Computed values

Q: What does r2SCAN+U give for NbMoO4 (Pbcn)?
A: The E_form is -2.57 eV atom⁻¹.

Q: What does r2SCAN+rVV10 give for Sn3SbTe2 (Immm)?
A: The E_form is -0.17 eV atom⁻¹.

Task: estimate the HSE06 hybrid DFT result for Hg2NbSbO6 (C2).
Answer: E_form -1.50 eV atom⁻¹

Task: estimate the r2SCAN+rVV10 result for alpha-Ba2ZrF8.
Answer: E_form -4.27 eV atom⁻¹

Task: estimate the r2SCAN meta-GGA result for Rh6VO4(PO4)5 (C2).
Answer: E_form -1.73 eV atom⁻¹

Task: estimate the r2SCAN+rVV10 result for Pb2Y3SbTe8 (C2/m).
Answer: E_form -1.02 eV atom⁻¹

Task: estimate the r2SCAN meta-GGA result for scandium aluminate (P6_3/mmc).
Answer: E_form -3.56 eV atom⁻¹

Task: estimate the DFT (PBEsol) result for HfZnGa2 (P4/mmm).
Answer: E_form -0.43 eV atom⁻¹

Task: estimate the HSE06+D3 result for WMo2Se2S4 (P3m1).
Answer: E_form -0.85 eV atom⁻¹

Task: estimate the r2SCAN+rVV10 result for W3Si4O8S6 (C2/m).
Answer: E_form -2.10 eV atom⁻¹

Task: estimate the r2SCAN+rVV10 result for Li8Cu8B9C30N9I16 (P2).
Answer: E_form -0.57 eV atom⁻¹

Task: estimate the HSE06 hybrid DFT result for Al2OSe2 (P-3m1).
Answer: E_form -1.65 eV atom⁻¹

Q: What does r2SCAN meta-GGA give for Cs2BiVO6 (Pnma)?
A: The E_form is -1.94 eV atom⁻¹.

Q: What does r2SCAN meta-GGA give for BaCa4Se5 (R-3m)?
A: The E_form is -2.31 eV atom⁻¹.

Task: estimate the r2SCAN+D4 result for BiScAlTe3 (P-3m1).
Answer: E_form -0.78 eV atom⁻¹

Q: What does r2SCAN meta-GGA give for Er7Ir2Se2 (Imm2)?
A: The E_form is -1.21 eV atom⁻¹.

Task: estimate the r2SCAN meta-GGA result for Cs2TlGaTe4 (C2/c).
Answer: E_form -0.81 eV atom⁻¹

Task: estimate the r2SCAN meta-GGA result for Rb2YScS4 (R-3m).
Answer: E_form -2.06 eV atom⁻¹

Task: estimate the r2SCAN+rVV10 result for ZnP8Te (P2_1/m).
Answer: E_form -0.06 eV atom⁻¹

Q: What does r2SCAN+rVV10 give for Na2N2O3 (P-1)?
A: The E_form is -0.88 eV atom⁻¹.

Task: estimate the r2SCAN meta-GGA result for ScNbN2 (P21/m).
Answer: E_form -1.74 eV atom⁻¹

Q: What does r2SCAN+U give for Na2AgCu3O6 (C2/m)?
A: The E_form is -0.92 eV atom⁻¹.

Task: estimate the HSE06+D3 result for Si2Te3 (C2).
Answer: E_form -0.05 eV atom⁻¹
Experiment gives Si2Te3 (P-31c) a formation enthalpy of -18.6 kcal/mol, or -0.161 eV/atom (298 K).

Q: What does r2SCAN meta-GGA give for Y4C3 (I-43d)?
A: The E_form is -0.39 eV atom⁻¹.